Calculated properties

DFT (r2SCAN) gives La3Zn2In3 (Immm) an imaginary dielectric function ε2 (interband only) at 3 eV of 12 and an imaginary dielectric function ε2 (interband only) at 5 eV of 7.0.
DFT (r2SCAN) gives Hf2CrAl (P4/mmm) an imaginary dielectric function ε2 (interband only) at 0.5 eV of 22, an imaginary dielectric function ε2 (interband only) at 0.75 eV of 17, an imaginary dielectric function ε2 (interband only) at 1 eV of 16, an imaginary dielectric function ε2 (interband only) at 1.25 eV of 20, an imaginary dielectric function ε2 (interband only) at 1.5 eV of 22 and an imaginary dielectric function ε2 (interband only) at 2 eV of 25.
r2SCAN+rVV10 gives La4AsTeSe2 (P2/m) an imaginary dielectric function ε2 (interband only) at 0.5 eV of 44, an imaginary dielectric function ε2 (interband only) at 0.75 eV of 14, an imaginary dielectric function ε2 (interband only) at 1 eV of 5.3, an imaginary dielectric function ε2 (interband only) at 1.25 eV of 2.6, an imaginary dielectric function ε2 (interband only) at 1.5 eV of 1.9 and an imaginary dielectric function ε2 (interband only) at 2 eV of 2.0.
DFT (r2SCAN) gives Hf3MnCo2 (P4/mmm) an imaginary dielectric function ε2 (interband only) at 3 eV of 21 and an imaginary dielectric function ε2 (interband only) at 5 eV of 11.
DFT (r2SCAN) gives Sr4Pt2Ga3 (C2/m) an imaginary dielectric function ε2 (interband only) at 3 eV of 5.7 and an imaginary dielectric function ε2 (interband only) at 5 eV of 4.8.
DFT (r2SCAN) predicts that Ca2MgPd2 (C2/c) has an imaginary dielectric function ε2 (interband only) at 0.5 eV of 84, an imaginary dielectric function ε2 (interband only) at 0.75 eV of 41, an imaginary dielectric function ε2 (interband only) at 1 eV of 28, an imaginary dielectric function ε2 (interband only) at 1.25 eV of 21, an imaginary dielectric function ε2 (interband only) at 1.5 eV of 16 and an imaginary dielectric function ε2 (interband only) at 2 eV of 8.2.
DFT (r2SCAN) predicts that Mn2TaGa (P4/mmm) has an imaginary dielectric function ε2 (interband only) at 3 eV of 22 and an imaginary dielectric function ε2 (interband only) at 5 eV of 12.
DFT (r2SCAN) predicts that La2Pd4GaSi3 (P-4m2) has an imaginary dielectric function ε2 (interband only) at 3 eV of 6.9 and an imaginary dielectric function ε2 (interband only) at 5 eV of 7.2.
DFT (r2SCAN) gives Sc4GeAsS2 (P2/m) an imaginary dielectric function ε2 (interband only) at 3 eV of 9.3 and an imaginary dielectric function ε2 (interband only) at 5 eV of 7.1.
DFT (r2SCAN) predicts that BaPd3Si2 (P6/mmm) has an imaginary dielectric function ε2 (interband only) at 0.5 eV of 40, an imaginary dielectric function ε2 (interband only) at 0.75 eV of 50, an imaginary dielectric function ε2 (interband only) at 1 eV of 27, an imaginary dielectric function ε2 (interband only) at 1.25 eV of 14, an imaginary dielectric function ε2 (interband only) at 1.5 eV of 11 and an imaginary dielectric function ε2 (interband only) at 2 eV of 12.
DFT (r2SCAN) gives BaCuIn6 (P4/mmm) an imaginary dielectric function ε2 (interband only) at 0.5 eV of 101, an imaginary dielectric function ε2 (interband only) at 0.75 eV of 42, an imaginary dielectric function ε2 (interband only) at 1 eV of 38, an imaginary dielectric function ε2 (interband only) at 1.25 eV of 29, an imaginary dielectric function ε2 (interband only) at 1.5 eV of 25 and an imaginary dielectric function ε2 (interband only) at 2 eV of 25.
DFT (r2SCAN) gives MnFeRuGe (F-43m) an imaginary dielectric function ε2 (interband only) at 0.5 eV of 68, an imaginary dielectric function ε2 (interband only) at 0.75 eV of 46, an imaginary dielectric function ε2 (interband only) at 1 eV of 31, an imaginary dielectric function ε2 (interband only) at 1.25 eV of 21, an imaginary dielectric function ε2 (interband only) at 1.5 eV of 23 and an imaginary dielectric function ε2 (interband only) at 2 eV of 20.
DFT (r2SCAN) predicts that WTcIr2 (Cmcm) has an imaginary dielectric function ε2 (interband only) at 0.5 eV of 60, an imaginary dielectric function ε2 (interband only) at 0.75 eV of 42, an imaginary dielectric function ε2 (interband only) at 1 eV of 41, an imaginary dielectric function ε2 (interband only) at 1.25 eV of 29, an imaginary dielectric function ε2 (interband only) at 1.5 eV of 23 and an imaginary dielectric function ε2 (interband only) at 2 eV of 30.
DFT (r2SCAN) gives LaAu2ZnGa2 (P-3m1) an imaginary dielectric function ε2 (interband only) at 3 eV of 16 and an imaginary dielectric function ε2 (interband only) at 5 eV of 7.2.
DFT (r2SCAN) gives YPd2Al (R-3m) an imaginary dielectric function ε2 (interband only) at 0.5 eV of 50, an imaginary dielectric function ε2 (interband only) at 0.75 eV of 20, an imaginary dielectric function ε2 (interband only) at 1 eV of 10, an imaginary dielectric function ε2 (interband only) at 1.25 eV of 7.6, an imaginary dielectric function ε2 (interband only) at 1.5 eV of 8.4 and an imaginary dielectric function ε2 (interband only) at 2 eV of 9.4.
DFT (r2SCAN) gives Th2OsAg (P21/m) an imaginary dielectric function ε2 (interband only) at 0.5 eV of 79, an imaginary dielectric function ε2 (interband only) at 0.75 eV of 47, an imaginary dielectric function ε2 (interband only) at 1 eV of 35, an imaginary dielectric function ε2 (interband only) at 1.25 eV of 28, an imaginary dielectric function ε2 (interband only) at 1.5 eV of 24 and an imaginary dielectric function ε2 (interband only) at 2 eV of 20.
DFT (r2SCAN) gives BaAuAl2Si (I4mm) an imaginary dielectric function ε2 (interband only) at 0.5 eV of 58, an imaginary dielectric function ε2 (interband only) at 0.75 eV of 46, an imaginary dielectric function ε2 (interband only) at 1 eV of 20, an imaginary dielectric function ε2 (interband only) at 1.25 eV of 16, an imaginary dielectric function ε2 (interband only) at 1.5 eV of 13 and an imaginary dielectric function ε2 (interband only) at 2 eV of 21.
DFT (r2SCAN) predicts that SrRh2Zn3 (P6/mmm) has an imaginary dielectric function ε2 (interband only) at 0.5 eV of 70, an imaginary dielectric function ε2 (interband only) at 0.75 eV of 43, an imaginary dielectric function ε2 (interband only) at 1 eV of 26, an imaginary dielectric function ε2 (interband only) at 1.25 eV of 30, an imaginary dielectric function ε2 (interband only) at 1.5 eV of 19 and an imaginary dielectric function ε2 (interband only) at 2 eV of 13.
DFT (r2SCAN) gives LaPd4Cu2Al (R-3m) an imaginary dielectric function ε2 (interband only) at 0.5 eV of 73, an imaginary dielectric function ε2 (interband only) at 0.75 eV of 54, an imaginary dielectric function ε2 (interband only) at 1 eV of 42, an imaginary dielectric function ε2 (interband only) at 1.25 eV of 30, an imaginary dielectric function ε2 (interband only) at 1.5 eV of 23 and an imaginary dielectric function ε2 (interband only) at 2 eV of 13.
DFT (r2SCAN) gives Sc2RuC2 (P4/mbm) an imaginary dielectric function ε2 (interband only) at 0.5 eV of 35, an imaginary dielectric function ε2 (interband only) at 0.75 eV of 38, an imaginary dielectric function ε2 (interband only) at 1 eV of 18, an imaginary dielectric function ε2 (interband only) at 1.25 eV of 12, an imaginary dielectric function ε2 (interband only) at 1.5 eV of 10 and an imaginary dielectric function ε2 (interband only) at 2 eV of 13.
DFT (r2SCAN) predicts that MgPtAuIn (F-43m) has an imaginary dielectric function ε2 (interband only) at 0.5 eV of 48, an imaginary dielectric function ε2 (interband only) at 0.75 eV of 24, an imaginary dielectric function ε2 (interband only) at 1 eV of 25, an imaginary dielectric function ε2 (interband only) at 1.25 eV of 13, an imaginary dielectric function ε2 (interband only) at 1.5 eV of 10 and an imaginary dielectric function ε2 (interband only) at 2 eV of 18.
DFT (r2SCAN) gives Mg6PtZn5 (P2/m) an imaginary dielectric function ε2 (interband only) at 0.5 eV of 151, an imaginary dielectric function ε2 (interband only) at 0.75 eV of 92, an imaginary dielectric function ε2 (interband only) at 1 eV of 64, an imaginary dielectric function ε2 (interband only) at 1.25 eV of 52, an imaginary dielectric function ε2 (interband only) at 1.5 eV of 35 and an imaginary dielectric function ε2 (interband only) at 2 eV of 15.
DFT (r2SCAN) gives Pd7CuP2 (I4/mmm) an imaginary dielectric function ε2 (interband only) at 3 eV of 12 and an imaginary dielectric function ε2 (interband only) at 5 eV of 5.8.
DFT (r2SCAN) gives LaNi2Ge3 (I4/mmm) an imaginary dielectric function ε2 (interband only) at 3 eV of 13 and an imaginary dielectric function ε2 (interband only) at 5 eV of 9.8.
DFT (r2SCAN) predicts that BaPt2Sn2 (C2/m) has an imaginary dielectric function ε2 (interband only) at 3 eV of 8.0 and an imaginary dielectric function ε2 (interband only) at 5 eV of 6.2.
DFT (r2SCAN) predicts that Pd2MnAl (P4/mmm) has an imaginary dielectric function ε2 (interband only) at 3 eV of 11 and an imaginary dielectric function ε2 (interband only) at 5 eV of 6.5.
DFT (r2SCAN) gives MoIr2Zn2 (Cmmm) an imaginary dielectric function ε2 (interband only) at 3 eV of 21 and an imaginary dielectric function ε2 (interband only) at 5 eV of 10.
DFT (r2SCAN) predicts that α-zirconium diantimonide has an imaginary dielectric function ε2 (interband only) at 3 eV of 20 and an imaginary dielectric function ε2 (interband only) at 5 eV of 11.
DFT (r2SCAN) gives Hf4Zn3Ga (Pmmm) an imaginary dielectric function ε2 (interband only) at 0.5 eV of 46, an imaginary dielectric function ε2 (interband only) at 0.75 eV of 45, an imaginary dielectric function ε2 (interband only) at 1 eV of 40, an imaginary dielectric function ε2 (interband only) at 1.25 eV of 38, an imaginary dielectric function ε2 (interband only) at 1.5 eV of 26 and an imaginary dielectric function ε2 (interband only) at 2 eV of 18.
DFT (r2SCAN) predicts that Y2Rh3Sn5 (Cmc21) has an imaginary dielectric function ε2 (interband only) at 0.5 eV of 59, an imaginary dielectric function ε2 (interband only) at 0.75 eV of 36, an imaginary dielectric function ε2 (interband only) at 1 eV of 22, an imaginary dielectric function ε2 (interband only) at 1.25 eV of 16, an imaginary dielectric function ε2 (interband only) at 1.5 eV of 17 and an imaginary dielectric function ε2 (interband only) at 2 eV of 20.
DFT (r2SCAN) predicts that CaYPt2Ga2 (P-3m1) has an imaginary dielectric function ε2 (interband only) at 0.5 eV of 67, an imaginary dielectric function ε2 (interband only) at 0.75 eV of 28, an imaginary dielectric function ε2 (interband only) at 1 eV of 24, an imaginary dielectric function ε2 (interband only) at 1.25 eV of 22, an imaginary dielectric function ε2 (interband only) at 1.5 eV of 14 and an imaginary dielectric function ε2 (interband only) at 2 eV of 8.0.
r2SCAN+rVV10 gives IrTe2S6 (C2/m) an imaginary dielectric function ε2 (interband only) at 0.5 eV of 13, an imaginary dielectric function ε2 (interband only) at 0.75 eV of 10, an imaginary dielectric function ε2 (interband only) at 1 eV of 6.2, an imaginary dielectric function ε2 (interband only) at 1.25 eV of 2.9, an imaginary dielectric function ε2 (interband only) at 1.5 eV of 3.5 and an imaginary dielectric function ε2 (interband only) at 2 eV of 4.2.